First-principles data

Task: estimate the rev-vdW-DF2 result for BH2OC(CH3)(CHC(CH3)(O)) adsorbed on Rh(100) (remark: this method missed its lab check; a lower, chelated state may have been missed; some starts fell apart, so it may be short-lived).
Answer: surface binding energy of the adsorbate, Eb (negative if bound) -2.18 eV and formation energy w.r.t. BH3(g) + H2O(g) + CH4(g) + H2(g) 1.38 eV

Task: estimate the rev-vdW-DF2 result for Ru(PhEt)(chd) adsorbed on Ru(10-15) precovered with 1.2 PhEt per nm² (1.69 nm² cell, PhEt: ethylbenzene, chd: 1,3-cyclohexadiene) (remark: this method missed its lab check on clean surfaces; an adsorbate's ring lies on the surface, and has nearly left its metal).
Answer: surface binding energy of the adsorbate, Eb (negative if bound) -5.32 eV